Calculated properties

1. hydroxylated α-cristobalite SiO₂(101) (single silanols, 4.9 OH/nm²), band of the antisymmetric N-C stretch of CH3 bonded to N (mixed with the rock of CH3 bonded to N; skeletal bend at HfH bonded to five C, N and O; one mode per cell) at the reacting site after the step O-Hf(C5H5)(NMe2)2* → O-HfH(C5H5)(NMe2)* + MeN=CH2 (earlier: HfCp(NMe2)3 binds at O-H and loses NMe2 as HNMe2), 1.6 nm² cell: rev-vdW-DF2 (remark: the product may have lower forms) mean length of the bonds involved in the stretch 1.455 Å
2. Si(001)-(2×1) surface terminated with hydrogen except at the reaction site, band of the antisymmetric Si-H stretch of SiH3 bonded to Si (4 modes per cell) at the reacting site after the step Si2H6(g) → SiH3* + SiH3* (at the two atoms of one dimer (bare Si and bare Si)), 2.4 nm² cell: r2SCAN+rVV10 (remark: the product may have lower forms) mean length of the bonds involved in the stretch 1.486 Å, Cartesian spring constant between the bonded atoms along the internuclear axis 16.5 eV/Å²